Computed values

Calculations on the point defect Li<sub>i</sub><sup>0</sup> in cubic tungstia (W-rich environment, 32 atoms per supercell) with LDA (remark: doubtful: it includes the strain energy of another functional's geometry) yield a defect formation energy of -3.54 eV.
Calculations on the wurtzite indium mononitride (10-10) surface (12.4-Å-thick slab) with GGA-PBEsol yield an ionization energy of 5.25 eV.
With PET-MAD-S 1.6 (machine-learned potential), we obtain for ordered InSe<sub>0.25</sub>S<sub>0.75</sub> (Pm-3m) a V/N of 23.2 Å3/atom.
Calculations on the point defect Va<sub>Ge</sub><sup>0</sup> in Sn<sub>2</sub>CGe (R3m) (calculated in a cell of 28 atoms) with PBE+D3(BJ) yield a density of states N(E) averaged over approximately E<sub>F</sub> ± 0.4 eV of 0.182 states/eV per atom.
With GGA-PBE, we obtain for the (100) surface of HfO2 (P42/nmc) (5.4 Å film) a nearest-neighbor distance averaged over all atoms of 2.084 Å, a slab thickness between the outermost nuclei of 3.826 Å and a minimum atomic pair distance r<sub>min</sub> of 2.055 Å.
With r²SCAN, we obtain for the Ti<sub>3</sub>GaBe<sub>2</sub> (10-10) surface (P-3m1) (3.7-Å-thick slab) a density of states N(E) averaged over approximately E<sub>F</sub> ± 0.2 eV of 1.066 states/eV per atom.
Calculations on NbTaAs<sub>2</sub>O<sub>10</sub> (P4mm) with SevenNet-0 (machine-learned potential) yield a V/N of 13.5 Å3/atom.
With WC, we obtain for CdAl2S4 (C2) an average electron effective mass of 0.27 m0.